Relaxed structures from a DFT study of the reaction N-Si(NCO)3* + NH3 → N-Si(NCO)2(NH2)* + HNCO (co-reactant's ligand exchange; following N-H* + Si(NCO)4 → N-Si(NCO)3* + HNCO; the grafted Si is bonded to one NH of the surface) on β-Si3N4(0001) with 6.0 NH2 and 6.0 NH per nm²

They can include metastable forms, forms that only their symmetry keeps from distorting, and reference structures, such as a clean host or a free molecule. Many lattices were held, and may come from another functional. Learned potentials proposed many of the starting structures, and made any amorphous part.

A slab (3 C, 44 H, 72 N, 3 O and 46 Si atoms), relaxed in r2SCAN+rVV10 with the first 60 atoms held:
168
Lattice="13.1581 0 0 -6.5791 11.3953 0 0 0 25" pbc="T T F"
H 10.907 0.976 6
H 6.859 1.361 6
H 1.971 1.461 6
H 4.328 4.775 6
H 0.28 5.159 6
H 8.55 5.26 6
H -2.251 8.573 6
H 6.859 8.958 6
H 1.971 9.058 6
H 4.546 1.866 6.36
H -0.657 2.727 6.36
H 9.269 3.005 6.359
H -2.033 5.664 6.36
H 5.922 6.525 6.36
H 2.689 6.803 6.359
H 4.546 9.463 6.36
H -0.657 10.323 6.36
H -3.89 10.602 6.359
N 8.772 0 7.197
Si 10.487 0.212 7.197
Si 7.731 1.379 7.197
Si 1.52 2.207 7.197
N -0.203 2.392 7.197
N 4.609 2.426 7.197
N 8.752 2.779 7.197
N 2.193 3.798 7.197
Si 3.908 4.011 7.197
Si 1.152 5.177 7.197
Si 8.099 6.006 7.197
N -1.97 6.225 7.197
N 6.376 6.191 7.197
N 2.173 6.577 7.197
N -4.386 7.597 7.197
Si -2.672 7.809 7.197
Si 7.731 8.975 7.197
Si 1.52 9.804 7.197
N -0.203 9.989 7.197
N 4.609 10.023 7.197
N -4.406 10.375 7.197
N 4.386 0 8.649
N 10.985 1.02 8.649
N 1.97 1.372 8.649
N 6.783 1.406 8.649
Si 5.059 1.591 8.649
Si -1.152 2.42 8.649
Si 9.251 3.586 8.649
N -2.193 3.799 8.649
N 4.406 4.818 8.649
N 0.203 5.205 8.649
N 8.549 5.171 8.649
Si -1.52 5.389 8.649
Si 5.427 6.218 8.649
Si 2.672 7.384 8.649
N 4.386 7.597 8.649
N -2.173 8.617 8.649
N 1.97 8.969 8.649
N 6.782 9.003 8.649
Si 5.059 9.188 8.649
Si -1.152 10.017 8.649
Si -3.908 11.183 8.649
Si 10.492 0.2 10.102
Si 7.738 1.391 10.103
Si 1.506 2.208 10.102
N -0.22 2.391 10.094
N 4.619 2.415 10.094
N 8.76 2.791 10.094
N 2.193 3.799 10.13
Si 3.914 3.999 10.101
Si 1.158 5.188 10.102
Si 8.087 6.007 10.102
N -1.961 6.211 10.094
N 6.361 6.191 10.094
N 2.183 6.59 10.093
N -4.384 7.598 10.131
Si -2.663 7.797 10.102
Si 7.74 8.988 10.101
Si 1.503 9.803 10.1
N -0.22 9.988 10.093
N 4.616 10.01 10.095
N -4.399 10.39 10.094
N 2.192 11.393 10.136
Si 2.675 7.397 11.549
N 4.383 0.004 11.641
N 10.986 1.002 11.556
N 1.952 1.378 11.555
N 6.796 1.422 11.557
Si 5.076 1.589 11.556
Si -1.163 2.407 11.557
Si 9.246 3.603 11.555
N -2.193 3.798 11.646
N 4.411 4.803 11.555
N 0.216 5.226 11.557
N 8.532 5.176 11.555
Si -1.505 5.386 11.557
Si 5.421 6.205 11.556
N -2.164 8.598 11.556
N 1.946 8.968 11.558
N 6.797 9.016 11.555
Si 5.079 9.187 11.555
Si -1.169 10.009 11.552
Si -3.915 11.201 11.556
N 4.39 7.599 11.65
N -0.156 2.417 12.935
N 4.568 2.452 12.939
N 8.751 2.729 12.936
N 6.425 6.22 12.937
N -2.018 6.251 12.936
N 2.199 6.511 12.944
N -0.16 10.043 12.931
N 4.56 10.059 12.933
N -4.405 10.324 12.936
Si 10.477 0.238 13.026
Si 7.718 1.373 13.026
Si 1.538 2.206 13.023
Si 3.9 4.02 13.018
Si 1.141 5.152 13.02
Si 8.12 6.007 13.021
Si -2.681 7.824 13.022
Si 7.728 8.96 13.018
Si 1.528 9.828 13.003
N 8.771 0.006 13.2
N 2.195 3.798 13.173
N -4.385 7.597 13.182
H 4.148 1.819 13.622
H 9.508 2.691 13.621
H -0.503 3.083 13.626
H -2.433 5.618 13.621
H 3.01 6.361 13.555
H 6.084 6.896 13.622
H -3.65 10.287 13.622
H -0.496 10.737 13.602
H 4.229 9.422 13.654
H 1.891 7.878 14.115
N 10.909 1.149 14.421
N 6.72 1.297 14.43
N 2.108 1.386 14.428
N 4.325 4.942 14.417
N 0.148 5.094 14.423
N 8.681 5.177 14.426
N -2.228 8.733 14.41
N 1.979 8.876 14.381
N 6.72 8.906 14.425
H -1.254 8.973 14.524
H 1.797 0.438 14.591
H 11.882 1.35 14.6
H 6.052 2.041 14.581
H 8.363 4.229 14.572
H 5.305 5.144 14.563
H -0.537 5.822 14.569
H 6.137 9.721 14.566
H 10.404 0.913 15.264
H 7.196 1.034 15.283
H 2.093 1.931 15.28
H 3.869 4.648 15.273
H 0.613 4.822 15.279
H 8.637 5.718 15.28
H -2.678 8.513 15.287
H 7.231 8.707 15.277
Si 2.015 9.165 16.021
N 3.358 10.08 16.538
N 0.693 10.062 16.617
C 4.523 10.245 16.763
C 2.173 6.484 16.888
N 2.061 7.674 16.858
C -0.47 10.158 16.899
O 2.271 5.319 16.985
O 5.645 10.473 17
O -1.59 10.306 17.196

A slab (3 C, 44 H, 72 N, 3 O and 46 Si atoms), relaxed in r2SCAN+rVV10 with the first 60 atoms held:
168
Lattice="13.1581 0 0 -6.5791 11.3953 0 0 0 25" pbc="T T F"
H 10.907 0.976 6
H 6.859 1.361 6
H 1.971 1.461 6
H 4.328 4.775 6
H 0.28 5.159 6
H 8.55 5.26 6
H -2.251 8.573 6
H 6.859 8.958 6
H 1.971 9.058 6
H 4.546 1.866 6.36
H -0.657 2.727 6.36
H 9.269 3.005 6.359
H -2.033 5.664 6.36
H 5.922 6.525 6.36
H 2.689 6.803 6.359
H 4.546 9.463 6.36
H -0.657 10.323 6.36
H -3.89 10.602 6.359
N 8.772 0 7.197
Si 10.487 0.212 7.197
Si 7.731 1.379 7.197
Si 1.52 2.207 7.197
N -0.203 2.392 7.197
N 4.609 2.426 7.197
N 8.752 2.779 7.197
N 2.193 3.798 7.197
Si 3.908 4.011 7.197
Si 1.152 5.177 7.197
Si 8.099 6.006 7.197
N -1.97 6.225 7.197
N 6.376 6.191 7.197
N 2.173 6.577 7.197
N -4.386 7.597 7.197
Si -2.672 7.809 7.197
Si 7.731 8.975 7.197
Si 1.52 9.804 7.197
N -0.203 9.989 7.197
N 4.609 10.023 7.197
N -4.406 10.375 7.197
N 4.386 0 8.649
N 10.985 1.02 8.649
N 1.97 1.372 8.649
N 6.783 1.406 8.649
Si 5.059 1.591 8.649
Si -1.152 2.42 8.649
Si 9.251 3.586 8.649
N -2.193 3.799 8.649
N 4.406 4.818 8.649
N 0.203 5.205 8.649
N 8.549 5.171 8.649
Si -1.52 5.389 8.649
Si 5.427 6.218 8.649
Si 2.672 7.384 8.649
N 4.386 7.597 8.649
N -2.173 8.617 8.649
N 1.97 8.969 8.649
N 6.782 9.003 8.649
Si 5.059 9.188 8.649
Si -1.152 10.017 8.649
Si -3.908 11.183 8.649
Si 10.493 0.201 10.106
Si 7.738 1.389 10.103
Si 1.503 2.207 10.102
N -0.222 2.39 10.095
N 4.619 2.415 10.092
N 8.76 2.791 10.094
N 2.191 3.799 10.132
Si 3.913 3.998 10.1
Si 1.157 5.189 10.102
Si 8.088 6.008 10.102
N -1.961 6.212 10.094
N 6.362 6.189 10.093
N 2.181 6.591 10.093
N -4.382 7.598 10.129
Si -2.662 7.798 10.103
Si 7.741 8.986 10.1
Si 1.504 9.802 10.104
N -0.219 9.989 10.094
N 4.616 10.009 10.094
N -4.399 10.389 10.093
N 2.192 11.392 10.138
Si 9.248 3.605 11.55
Si 2.675 7.402 11.546
Si 5.082 9.182 11.549
N 4.383 0.003 11.637
N 10.986 0.997 11.564
N 1.948 1.375 11.554
N 6.797 1.425 11.559
Si 5.076 1.586 11.552
Si -1.168 2.402 11.558
N -2.192 3.798 11.646
N 4.411 4.8 11.554
N 0.215 5.228 11.557
N 8.532 5.177 11.555
Si -1.507 5.387 11.557
Si 5.421 6.204 11.554
N 4.391 7.595 11.644
N -2.162 8.6 11.558
N 1.943 8.971 11.567
N 6.799 9.012 11.553
Si -1.165 10.011 11.554
Si -3.914 11.199 11.554
N -0.155 2.432 12.934
N 4.548 2.444 12.931
N 8.756 2.726 12.929
N -2.024 6.249 12.938
N 6.422 6.215 12.937
N 2.204 6.504 12.936
N -0.158 10.057 12.931
N 4.565 10.051 12.92
N -4.402 10.322 12.935
Si 10.485 0.223 13.046
Si 7.719 1.37 13.029
Si 1.537 2.207 13.018
Si 3.898 4.018 13.013
Si 1.141 5.152 13.017
Si 8.117 6.006 13.023
Si -2.682 7.826 13.023
Si 7.725 8.962 13.02
Si 1.53 9.831 13.025
N 8.775 0.01 13.216
N 2.194 3.797 13.178
N 8.771 7.596 13.181
H 4.11 1.81 13.603
H -0.484 3.125 13.608
H -2.445 5.617 13.62
H 3.01 6.36 13.554
H 6.078 6.883 13.628
H -3.647 10.274 13.621
H -0.5 10.734 13.615
H 9.464 2.79 13.653
H 4.323 9.425 13.682
H 1.843 7.857 14.027
N 6.701 1.34 14.418
N 2.103 1.377 14.42
H 5.992 2.062 14.448
N 4.33 4.931 14.416
N 0.145 5.097 14.418
N 8.67 5.173 14.432
N -2.23 8.733 14.418
N 1.943 8.837 14.374
N 6.725 8.914 14.428
N 11.027 0.951 14.495
H 11.958 1.343 14.51
H -1.248 8.961 14.508
H 1.801 0.422 14.557
H 8.282 4.256 14.609
H 5.309 5.138 14.566
H -0.562 5.805 14.558
H 6.163 9.73 14.636
H 10.406 1.425 15.133
H 7.197 1.299 15.299
H 2.052 1.908 15.28
H 3.901 4.599 15.272
H 0.604 4.845 15.283
H 8.642 5.733 15.275
H -2.596 8.369 15.289
H 7.202 8.586 15.259
Si 2.287 8.831 16.001
N 3.807 8.153 16.349
C 4.754 7.434 16.457
O 5.701 6.758 16.597
C 8.906 0.164 16.737
N 2.28 10.369 16.719
O 8.928 1.336 16.811
C 0.073 7.395 16.909
N 1.169 7.881 16.887
O -0.982 6.893 16.992

A slab (3 C, 44 H, 72 N, 3 O and 46 Si atoms), relaxed in r2SCAN+rVV10 with the first 60 atoms held:
168
Lattice="13.1581 0 0 -6.5791 11.3953 0 0 0 25" pbc="T T F"
H 10.907 0.976 6
H 6.859 1.361 6
H 1.971 1.461 6
H 4.328 4.775 6
H 0.28 5.159 6
H 8.55 5.26 6
H -2.251 8.573 6
H 6.859 8.958 6
H 1.971 9.058 6
H 4.546 1.866 6.36
H -0.657 2.727 6.36
H 9.268 3.005 6.359
H -2.033 5.664 6.36
H 5.922 6.525 6.36
H 2.69 6.803 6.359
H 4.546 9.463 6.36
H -0.657 10.323 6.36
H -3.89 10.602 6.359
N 8.772 0 7.197
Si 10.487 0.212 7.197
Si 7.731 1.378 7.197
Si 1.52 2.207 7.197
N -0.203 2.392 7.197
N 4.609 2.426 7.197
N 8.752 2.779 7.197
N 2.193 3.798 7.197
Si 3.908 4.011 7.197
Si 1.152 5.177 7.197
Si 8.099 6.006 7.197
N -1.97 6.225 7.197
N 6.376 6.19 7.197
N 2.173 6.577 7.197
N -4.386 7.597 7.197
Si -2.672 7.809 7.197
Si 7.731 8.975 7.197
Si 1.52 9.804 7.197
N -0.203 9.989 7.197
N 4.609 10.023 7.197
N -4.406 10.375 7.197
N 4.386 0 8.649
N 10.985 1.02 8.649
N 1.97 1.372 8.649
N 6.782 1.406 8.649
Si 5.059 1.591 8.649
Si -1.152 2.42 8.649
Si 9.251 3.586 8.649
N -2.193 3.798 8.649
N 4.406 4.818 8.649
N 0.203 5.205 8.649
N 8.549 5.171 8.649
Si -1.52 5.39 8.649
Si 5.427 6.218 8.649
Si 2.672 7.384 8.649
N 4.386 7.597 8.649
N -2.173 8.617 8.649
N 1.97 8.969 8.649
N 6.782 9.003 8.649
Si 5.059 9.188 8.649
Si -1.152 10.017 8.649
Si -3.908 11.183 8.649
Si 10.492 0.201 10.103
Si 7.738 1.391 10.103
Si 1.505 2.207 10.103
N -0.22 2.39 10.095
N 4.619 2.415 10.095
N 8.761 2.791 10.094
N 2.192 3.799 10.13
Si 3.914 3.999 10.102
Si 1.158 5.187 10.102
Si 8.087 6.007 10.102
N -1.962 6.211 10.094
N 6.361 6.191 10.094
N 2.183 6.589 10.093
N -4.385 7.598 10.132
Si -2.663 7.797 10.103
Si 7.74 8.988 10.101
Si 1.503 9.803 10.1
N -0.22 9.989 10.094
N 4.616 10.009 10.096
N -4.399 10.39 10.094
N 2.192 11.393 10.137
Si 2.675 7.397 11.549
N 4.383 0.004 11.641
N 10.987 1.001 11.557
N 1.951 1.377 11.556
N 6.796 1.422 11.558
Si 5.076 1.588 11.556
Si -1.163 2.406 11.558
Si 9.247 3.603 11.554
N -2.192 3.797 11.645
N 4.41 4.803 11.555
N 0.216 5.226 11.556
N 8.532 5.175 11.555
Si -1.505 5.385 11.556
Si 5.421 6.205 11.556
N 4.39 7.598 11.65
N -2.164 8.598 11.556
N 1.946 8.967 11.558
N 6.797 9.017 11.556
Si 5.08 9.186 11.556
Si -1.169 10.01 11.553
Si -3.915 11.201 11.556
N -0.156 2.417 12.936
N 4.568 2.452 12.94
N 8.754 2.728 12.936
N -2.018 6.25 12.936
N 6.425 6.22 12.937
N 2.2 6.51 12.944
N -0.161 10.045 12.931
N 4.558 10.056 12.934
N -4.404 10.323 12.937
Si 10.477 0.237 13.027
Si 7.719 1.373 13.025
Si 1.539 2.205 13.024
Si 3.9 4.02 13.018
Si 1.141 5.152 13.02
Si 8.12 6.007 13.021
Si -2.68 7.823 13.022
Si 7.728 8.96 13.019
Si 1.527 9.828 13.002
N 8.771 0.005 13.199
N 2.196 3.797 13.173
N -4.384 7.597 13.182
H 4.144 1.819 13.621
H 9.512 2.686 13.619
H -0.501 3.086 13.625
H -2.436 5.617 13.62
H 3.012 6.358 13.553
H 6.085 6.897 13.621
H -3.648 10.284 13.622
H -0.496 10.739 13.603
H 4.22 9.419 13.651
H 1.892 7.875 14.109
N 10.909 1.146 14.423
N 6.722 1.3 14.431
N 2.11 1.385 14.427
N 4.325 4.943 14.416
N 0.147 5.093 14.422
N 8.68 5.176 14.426
N -2.226 8.731 14.41
N 1.979 8.873 14.377
N 6.719 8.903 14.424
H -1.25 8.966 14.522
H 1.803 0.436 14.589
H 11.883 1.35 14.598
H 6.052 2.043 14.578
H 8.366 4.226 14.569
H 5.306 5.144 14.562
H -0.538 5.821 14.567
H 6.131 9.714 14.564
H 10.411 0.901 15.267
H 7.208 1.056 15.284
H 2.098 1.928 15.281
H 3.869 4.652 15.272
H 0.613 4.823 15.278
H 8.637 5.714 15.282
H -2.671 8.501 15.288
H 7.229 8.706 15.277
Si 1.997 9.164 16.017
N 3.341 10.072 16.545
N 0.674 10.066 16.592
C 4.509 10.209 16.777
C -0.481 10.274 16.837
C 2.161 6.487 16.888
N 2.026 7.675 16.859
O 2.279 5.324 16.982
O 5.635 10.414 17.02
O -1.591 10.527 17.098

A slab (3 C, 44 H, 72 N, 3 O and 46 Si atoms), relaxed in r2SCAN+rVV10 with the first 60 atoms held:
168
Lattice="13.1581 0 0 -6.5791 11.3953 0 0 0 25" pbc="T T F"
H 10.907 0.976 6
H 6.859 1.361 6
H 1.971 1.461 6
H 4.328 4.775 6
H 0.28 5.159 6
H 8.55 5.26 6
H -2.251 8.573 6
H 6.859 8.958 6
H 1.971 9.058 6
H 4.546 1.866 6.36
H -0.657 2.727 6.36
H 9.269 3.005 6.359
H -2.033 5.664 6.36
H 5.922 6.525 6.36
H 2.689 6.803 6.359
H 4.546 9.463 6.36
H -0.657 10.323 6.36
H -3.89 10.602 6.359
N 8.772 0 7.197
Si 10.487 0.212 7.197
Si 7.731 1.379 7.197
Si 1.52 2.207 7.197
N -0.203 2.392 7.197
N 4.609 2.426 7.197
N 8.752 2.779 7.197
N 2.193 3.798 7.197
Si 3.908 4.011 7.197
Si 1.152 5.177 7.197
Si 8.099 6.006 7.197
N -1.97 6.225 7.197
N 6.376 6.191 7.197
N 2.173 6.577 7.197
N -4.386 7.597 7.197
Si -2.672 7.809 7.197
Si 7.731 8.975 7.197
Si 1.52 9.804 7.197
N -0.203 9.989 7.197
N 4.609 10.023 7.197
N -4.406 10.375 7.197
N 4.386 0 8.649
N 10.985 1.02 8.649
N 1.97 1.372 8.649
N 6.783 1.406 8.649
Si 5.059 1.591 8.649
Si -1.152 2.42 8.649
Si 9.251 3.586 8.649
N -2.193 3.799 8.649
N 4.406 4.818 8.649
N 0.203 5.205 8.649
N 8.549 5.171 8.649
Si -1.52 5.389 8.649
Si 5.427 6.218 8.649
Si 2.672 7.384 8.649
N 4.386 7.597 8.649
N -2.173 8.617 8.649
N 1.97 8.969 8.649
N 6.782 9.003 8.649
Si 5.059 9.188 8.649
Si -1.152 10.017 8.649
Si -3.908 11.183 8.649
Si 10.492 0.2 10.102
Si 7.738 1.391 10.103
Si 1.506 2.208 10.102
N -0.22 2.391 10.094
N 4.619 2.415 10.094
N 8.76 2.791 10.094
N 2.193 3.799 10.13
Si 3.914 3.999 10.101
Si 1.158 5.188 10.102
Si 8.087 6.007 10.102
N -1.961 6.211 10.094
N 6.361 6.191 10.093
N 2.183 6.59 10.093
N -4.384 7.598 10.131
Si -2.663 7.797 10.102
Si 7.74 8.988 10.101
Si 1.503 9.803 10.1
N -0.22 9.989 10.093
N 4.616 10.01 10.095
N -4.399 10.39 10.094
N 2.192 11.393 10.137
Si 2.675 7.397 11.548
N 4.383 0.004 11.64
N 10.987 1.002 11.556
N 1.951 1.378 11.555
N 6.797 1.422 11.558
Si 5.076 1.589 11.556
Si -1.163 2.407 11.557
Si 9.247 3.603 11.555
N -2.192 3.798 11.645
N 4.411 4.803 11.555
N 0.217 5.226 11.556
N 8.532 5.176 11.555
Si -1.505 5.386 11.556
Si 5.421 6.205 11.555
N 4.39 7.598 11.648
N -2.164 8.599 11.556
N 1.946 8.967 11.558
N 6.797 9.017 11.555
Si 5.079 9.186 11.554
Si -1.169 10.009 11.552
Si -3.914 11.201 11.555
N -0.156 2.418 12.935
N 4.568 2.452 12.939
N 8.754 2.728 12.936
N 6.425 6.221 12.936
N -2.018 6.251 12.935
N 2.2 6.511 12.944
N -0.16 10.044 12.931
N 4.558 10.057 12.932
N -4.404 10.324 12.936
Si 10.478 0.237 13.026
Si 7.719 1.373 13.026
Si 1.538 2.206 13.023
Si 3.901 4.02 13.017
Si 1.142 5.152 13.02
Si 8.12 6.007 13.021
Si -2.681 7.824 13.021
Si 7.728 8.961 13.018
Si 1.528 9.828 13.003
N 8.771 0.005 13.2
N 2.195 3.798 13.172
N -4.385 7.598 13.182
H 4.148 1.819 13.622
H 9.511 2.687 13.62
H -0.501 3.087 13.624
H -2.434 5.618 13.62
H 3.012 6.359 13.554
H 6.084 6.896 13.621
H -3.648 10.285 13.621
H -0.497 10.736 13.603
H 4.228 9.42 13.652
H 1.893 7.877 14.114
N 10.913 1.144 14.423
N 6.721 1.301 14.43
N 2.107 1.386 14.427
N 4.326 4.941 14.416
N 0.148 5.094 14.423
N 8.68 5.177 14.426
N -2.228 8.732 14.411
N 1.979 8.875 14.379
N 6.719 8.908 14.424
H -1.251 8.963 14.527
H 1.802 0.436 14.586
H 11.887 1.35 14.592
H 6.056 2.047 14.579
H 8.367 4.226 14.571
H 5.307 5.142 14.562
H -0.535 5.824 14.57
H 6.133 9.721 14.563
H 10.423 0.889 15.269
H 7.203 1.046 15.283
H 2.089 1.928 15.281
H 3.871 4.648 15.272
H 0.615 4.822 15.277
H 8.64 5.715 15.281
H -2.676 8.5 15.286
H 7.228 8.71 15.277
Si 2.023 9.168 16.018
N 3.388 10.052 16.531
N 0.723 10.098 16.61
C 4.547 10.177 16.806
C 2.168 6.491 16.89
N 2.036 7.679 16.86
C -0.439 10.231 16.879
O 2.281 5.327 16.986
O 5.667 10.367 17.084
O -1.556 10.416 17.165

A slab (3 C, 47 H, 73 N, 3 O and 46 Si atoms), relaxed in r2SCAN+rVV10 with the first 60 atoms held:
172
Lattice="13.1581 0 0 -6.5791 11.3953 0 0 0 25" pbc="T T F"
H 10.907 0.976 6
H 6.859 1.361 6
H 1.971 1.461 6
H 4.328 4.775 6
H 0.28 5.159 6
H 8.55 5.26 6
H -2.251 8.573 6
H 6.859 8.958 6
H 1.971 9.058 6
H 4.546 1.866 6.36
H -0.657 2.727 6.36
H 9.269 3.005 6.359
H -2.033 5.664 6.36
H 5.922 6.525 6.36
H 2.689 6.803 6.359
H 4.546 9.463 6.36
H -0.657 10.323 6.36
H -3.89 10.602 6.359
N 8.772 0 7.197
Si 10.487 0.212 7.197
Si 7.731 1.379 7.197
Si 1.52 2.207 7.197
N -0.203 2.392 7.197
N 4.609 2.426 7.197
N 8.752 2.779 7.197
N 2.193 3.798 7.197
Si 3.908 4.011 7.197
Si 1.152 5.177 7.197
Si 8.099 6.006 7.197
N -1.97 6.225 7.197
N 6.376 6.191 7.197
N 2.173 6.577 7.197
N -4.386 7.597 7.197
Si -2.672 7.809 7.197
Si 7.731 8.975 7.197
Si 1.52 9.804 7.197
N -0.203 9.989 7.197
N 4.609 10.023 7.197
N -4.406 10.375 7.197
N 4.386 0 8.649
N 10.985 1.02 8.649
N 1.97 1.372 8.649
N 6.783 1.406 8.649
Si 5.059 1.591 8.649
Si -1.152 2.42 8.649
Si 9.251 3.586 8.649
N -2.193 3.799 8.649
N 4.406 4.818 8.649
N 0.203 5.205 8.649
N 8.549 5.171 8.649
Si -1.52 5.389 8.649
Si 5.427 6.218 8.649
Si 2.672 7.384 8.649
N 4.386 7.597 8.649
N -2.173 8.617 8.649
N 1.97 8.969 8.649
N 6.782 9.003 8.649
Si 5.059 9.188 8.649
Si -1.152 10.017 8.649
Si -3.908 11.183 8.649
Si 10.489 0.199 10.097
Si 7.736 1.385 10.103
Si 1.504 2.207 10.102
N -0.222 2.388 10.097
N 4.618 2.413 10.092
N 8.763 2.787 10.095
N 2.191 3.798 10.127
Si 3.913 3.997 10.101
Si 1.161 5.19 10.102
Si 8.088 6.011 10.101
N -1.961 6.213 10.093
N 6.361 6.189 10.094
N 2.183 6.591 10.093
N -4.386 7.6 10.125
Si -2.665 7.798 10.102
Si 7.74 8.989 10.101
Si 1.502 9.799 10.106
N -0.221 9.987 10.095
N 4.619 10.011 10.096
N -4.4 10.391 10.092
N 2.192 11.389 10.13
Si 9.253 3.609 11.545
N 4.381 0.003 11.637
N 10.976 1.006 11.554
N 1.943 1.375 11.556
N 6.796 1.41 11.552
Si 5.079 1.586 11.553
Si -1.166 2.407 11.558
N -2.187 3.803 11.638
N 4.408 4.799 11.554
N 0.22 5.227 11.557
N 8.543 5.185 11.554
Si -1.5 5.389 11.552
Si 5.416 6.202 11.553
Si 2.673 7.4 11.551
N 4.391 7.6 11.646
N -2.168 8.596 11.555
N 1.937 8.967 11.569
N 6.801 9.019 11.556
Si 5.084 9.186 11.556
Si -1.173 10.008 11.553
Si -3.915 11.201 11.553
N -0.169 2.411 12.949
N 4.565 2.449 12.934
N 8.743 2.735 12.916
N 6.418 6.205 12.935
N -2.016 6.251 12.932
N 2.218 6.501 12.938
N -0.174 10.033 12.936
N 4.565 10.058 12.937
N -4.402 10.322 12.933
Si 10.445 0.217 13
Si 7.709 1.385 13.034
Si 1.532 2.204 13.024
Si 3.896 4.015 13.017
Si 1.147 5.16 13.022
Si 8.111 6.011 13.017
Si -2.678 7.825 13.025
Si 7.731 8.96 13.022
Si 1.511 9.814 13.031
N 8.748 0.01 13.173
N 2.188 3.793 13.17
N -4.381 7.593 13.177
H 3.031 6.336 13.545
H 4.146 1.816 13.617
H -0.49 3.107 13.625
H -2.358 5.612 13.647
H 6.074 6.866 13.633
H 4.206 9.417 13.643
H -3.646 10.285 13.619
H -0.546 10.672 13.636
H 9.08 3.162 13.77
H 2.165 7.937 14.139
N 2.105 1.378 14.424
N 4.3 4.93 14.419
N 0.145 5.104 14.427
N -2.228 8.72 14.42
N 2.033 8.92 14.398
N 6.743 8.889 14.42
N 10.98 0.899 14.529
H 11.988 1.052 14.518
N 6.799 1.414 14.471
N 8.602 5.159 14.458
H 1.824 0.42 14.577
H 6.027 2.039 14.628
H 5.258 5.176 14.62
H -0.48 5.887 14.569
H -1.248 8.909 14.576
H 6.059 9.604 14.613
H 10.565 1.805 14.733
H 7.957 4.438 14.764
H 7.01 0.78 15.228
H 8.747 5.794 15.236
H 2.101 1.914 15.282
H 3.806 4.679 15.266
H 0.647 4.898 15.284
H -2.713 8.533 15.286
H 7.135 8.483 15.257
H 3.728 11.252 15.747
Si 2.284 9.205 16.049
N 3.93 8.343 16.092
C 4.777 7.534 16.305
N 0.829 10.329 16.309
O 5.656 6.763 16.5
N 3.294 10.708 16.582
C -0.276 10.197 16.767
H 2.712 11.376 17.082
N 1.638 8.06 17.218
O -1.369 10.126 17.194
H 4.08 10.431 17.166
C 1.578 6.865 17.321
O 1.48 5.703 17.464
